Calculated properties

Formula, Space group, Theory, Remark, Calculated direct gap Eg^dir [eV]
orthorhombic GaTb3O6, Cmc2_1, DFT-r2SCAN, 4f levels left out, 4.46